Compound, Case, Functional, Remark, net Co GPC at 100 °C [atoms/nm²], net Si GPC at 100 °C [atoms/nm²]
thermal ALD of CoSi₂ on Co/Si-terminated CoSi₂(110) using CoCl₂(tmeda) followed by SiH₃N(CH₃)₂, "doses: 10 Pa for 2 s then 100 Pa for 10 s, with 5 s purges, tmeda: tetramethylethylenediamine", a mean-field microkinetic model on rev-vdW-DF2 (worse than guessing on published processes), "this model missed its lab check; growth from the precursor alone may be false; the model has no sink for the precursor's carbon, so any that stays limits growth; some by-products' volatility is assumed; no growth of CoSi2, with solid C favoured; that may be false, as this functional puts deposition too far uphill", 0.029, 0.059